formula	system	method	remark	result
Pt(111) without adsorbates	one impact of a neutral 14.3 eV Xe atom, incident at 45° from the normal, on a line that passes 1.40 Å from Pt at the top and 1.12 Å from Pt at the top, slab at 0 K, depths below the host's highest atom, negative above it	r²SCAN molecular dynamics	one trajectory, not a mean	E_kin of the projectile at 1.3 fs 14.36 eV; E_kin of the projectile at 16.5 fs 14.40 eV; E_kin of the projectile at 30.6 fs 14.41 eV; E_kin of the projectile at 44.8 fs 14.28 eV; E_kin of the projectile at 59 fs 13.77 eV; E_kin of the projectile at 73.7 fs 12.33 eV
dimerized Si(100) (2×1) with a single H chemisorbed on every dimer atom	one impact of a neutral 50 eV Ar atom, incident along the normal, on a line that passes 1.92 Å from Si 1.2 Å below the top and 0.14 Å from Si 2.5 Å below the top, slab at 0 K, depths below the host's highest atom, negative above it	r²SCAN molecular dynamics	one trajectory, not a mean	E_kin of the projectile at 27 fs 23.75 eV; E_kin of the projectile at 28.2 fs 16.10 eV; E_kin of the projectile at 122.5 fs 0.22 eV; E_kin of the projectile at 247.9 fs 0.06 eV; E_kin of the projectile at 373.3 fs 0.07 eV; E_kin of the projectile at 498.7 fs 0.06 eV
structurally reorganized variant of NH2- and NH-bearing amorphous Si3N4	one impact of a neutral 25 eV Ar atom, incident along the normal, aimed at a point 0.1 Å from the middle of the widest gap between the top atoms, on a line that passes 1.87 Å from H 2.1 Å below the top and 0.54 Å from N 3.1 Å below the top, slab at 0 K, at the moment of the greatest force on the projectile	r²SCAN molecular dynamics	the total energy wasn't well conserved; one trajectory, not a mean; a learned potential made the glass	projectile kinetic energy 11.82 eV
bare monoclinic HfO2(-111)	one impact of a neutral 25 eV Ar atom, incident along the normal, aimed at a point 0.1 Å from the highest Hf atom, on a line that passes 1.69 Å from O at the top and 0.10 Å from Hf 0.9 Å below the top, slab at 0 K, depths below the host's highest atom, negative above it	r²SCAN molecular dynamics	one trajectory, not a mean	E_kin of the projectile at 1.2 fs 25.02 eV; E_kin of the projectile at 7.1 fs 25.04 eV; E_kin of the projectile at 13 fs 24.95 eV; E_kin of the projectile at 19 fs 24.02 eV; E_kin of the projectile at 25.2 fs 16.48 eV; E_kin of the projectile at 31.1 fs 0.38 eV
Cl-terminated Si0.5Ge0.5(100)-(2×1) (one Cl per dimer atom)	one impact of a neutral 25 eV Ar atom, incident along the normal, on a line that passes 0.53 Å from Cl 2.0 Å above the top and 1.22 Å from Ge at the top, slab at 0 K, depths below the host's highest atom, negative above it	r²SCAN molecular dynamics	one trajectory, not a mean	E_kin of the projectile at 1.2 fs 25.01 eV; E_kin of the projectile at 7.1 fs 24.93 eV; E_kin of the projectile at 13 fs 24.00 eV; E_kin of the projectile at 19.3 fs 18.32 eV; E_kin of the projectile at 25.7 fs 6.99 eV; E_kin of the projectile at 29.6 fs 4.09 eV
Cu(111) without adsorbates	one impact of a neutral 25 eV Ar atom, incident along the normal, aimed at a point 0.1 Å from the middle of the widest gap between the top atoms, on a line that passes 1.36 Å from Cu at the top and 1.47 Å from Cu at the top, slab at 0 K, depths below the host's highest atom, negative above it	r²SCAN molecular dynamics	one trajectory, not a mean	E_kin of the projectile at 36.6 fs 2.80 eV; E_kin of the projectile at 78.4 fs 0.44 eV; E_kin of the projectile at 106.8 fs 1.48 eV; E_kin of the projectile at 129.2 fs 2.04 eV; E_kin of the projectile at 149.5 fs 2.20 eV; E_kin of the projectile at 169.3 fs 2.22 eV
Mo(110) without adsorbates	one impact of a neutral 25 eV Ar atom, incident along the normal, aimed at a point 0.1 Å from the middle of the widest gap between the top atoms, on a line that passes 1.56 Å from Mo at the top and 1.72 Å from Mo at the top, slab at 0 K, depths below the host's highest atom, negative above it	r²SCAN molecular dynamics	one trajectory, not a mean	E_kin of the projectile at 48.8 fs 1.11 eV; E_kin of the projectile at 116.5 fs 1.88 eV; E_kin of the projectile at 137.1 fs 2.28 eV; E_kin of the projectile at 156.3 fs 2.44 eV; E_kin of the projectile at 193.9 fs 2.49 eV
rearranged form of amorphous SiO2 with F	one impact of a neutral 5 eV F atom, incident along the normal, aimed at a point 0.1 Å from the highest Si atom, on a line that passes 0.89 Å from F 0.8 Å above the top and 0.10 Å from Si 0.4 Å below the top, slab at 0 K, depths below the host's highest atom, negative above it	r²SCAN molecular dynamics	one trajectory, not a mean; a learned potential made the glass	E_kin of the projectile at 71.3 fs 0.11 eV; E_kin of the projectile at 106.9 fs 0.36 eV; E_kin of the projectile at 145.9 fs 0.17 eV; E_kin of the projectile at 184.9 fs 0.32 eV; E_kin of the projectile at 223.9 fs 0.06 eV
(0001)-oriented graphite	one impact of a neutral 14 eV Ar atom, incident at 45° from the normal, on a line that passes 1.47 Å from C at the top and 0.92 Å from C at the top, slab at 0 K, depths below the host's highest atom, negative above it	r²SCAN molecular dynamics	one trajectory, not a mean	E_kin of the projectile at 1.3 fs 14.03 eV; E_kin of the projectile at 9.2 fs 13.95 eV; E_kin of the projectile at 17.2 fs 13.46 eV; E_kin of the projectile at 25.4 fs 11.56 eV; E_kin of the projectile at 34.8 fs 7.75 eV; E_kin of the projectile at 46.1 fs 6.01 eV
W(100) without adsorbates	one impact of a neutral 8 eV He atom, incident along the normal, on a line that passes 1.36 Å from W at the top and 1.23 Å from W 1.5 Å below the top, slab at 0 K, depths below the host's highest atom, negative above it	r²SCAN molecular dynamics	one trajectory, not a mean	E_kin of the projectile at 25.4 fs 1.04 eV; E_kin of the projectile at 31 fs 1.07 eV; E_kin of the projectile at 38.9 fs 5.13 eV; E_kin of the projectile at 46.7 fs 6.51 eV; E_kin of the projectile at 50.3 fs 6.74 eV; E_kin of the projectile at 57.5 fs 6.85 eV
Ru(0001) without adsorbates	one impact of a neutral 15 eV Ar atom, incident along the normal, aimed at a point 0.1 Å from the middle of the widest gap between the top atoms, on a line that passes 1.46 Å from Ru at the top and 1.58 Å from Ru at the top, slab at 0 K, depths below the host's highest atom, negative above it	r²SCAN molecular dynamics	one trajectory, not a mean	E_kin of the projectile at 1.3 fs 15.03 eV; E_kin of the projectile at 8.9 fs 14.98 eV; E_kin of the projectile at 16.6 fs 14.64 eV; E_kin of the projectile at 24.4 fs 13.28 eV; E_kin of the projectile at 33.1 fs 8.72 eV; E_kin of the projectile at 39.9 fs 3.06 eV
ML MoS2	one impact of a neutral 75 eV Ar atom, incident along the normal, aimed at a point 0.1 Å from the middle of the widest gap between the top atoms, on a line that passes 1.73 Å from S at the top and 1.87 Å from S at the top, slab at 0 K, depths below the host's highest atom, negative above it	r²SCAN molecular dynamics	one trajectory, not a mean	E_kin of the projectile at 0.7 fs 75.02 eV; E_kin of the projectile at 4.1 fs 74.86 eV; E_kin of the projectile at 7.5 fs 73.80 eV; E_kin of the projectile at 11 fs 69.88 eV; E_kin of the projectile at 14.6 fs 61.37 eV; E_kin of the projectile at 18.5 fs 53.13 eV